DFT results

With r2SCAN ΔSCF on r2SCAN+rVV10 geometries, we obtain for a surface Hf atom (bonded to 6 O, and to F of the adsorbate; 1.0 Å below the adsorbate-free surface's top heavy atom) beside reacted ClF3 (split into ClF2 (on Hf and O) and F (on Hf)) on OH-terminated m-HfO2(001) (7.6 bridging OH nm⁻²) (surface concentration Γ = 0.95 nm⁻²) (remark: its lab check passed, but had no case like this; other products may be lower; less sure for a transition metal in a compound) a Hf 4f7/2 CLS relative to the substrate component of -0.15 eV, an initial-state contribution to the Hf 4f7/2 core-level shift relative to the substrate peak of -0.48 eV and a core-hole screening contribution to the Hf 4f7/2 BE shift relative to the substrate signal of 0.33 eV.